1. hexagonal close-packed aluminium: LDA density of states within about 0.4 eV of the Fermi energy 0.416 states/eV per atom
2. TiVO4 [I-4m2], (100)-oriented surface, 7.5 Å thin film: HSE03 net magnetic moment μ 0.17 μB per atom